Formula & System & Theory & Average effective coordination number of Ca & Mean bond length around Ca [Å] & Average effective coordination number of Zr & Mean bond length around Zr [Å] & Average effective coordination number of O & Mean bond length around O [Å] \\
\hline
monoclinic (P21/c) ZrO2 with Ca on 6.25% of the cation sites and compensating vacancies on 3.12% of the O sites & clamped to the polar phase's (001) plane at +2% biaxial strain, in its own lowest orientation, one quasi-random Zr30Ca2O62 cell & r²SCAN+rVV10 & 5.9 & 2.264 & 6.5 & 2.135 & 3.4 & 2.141 \\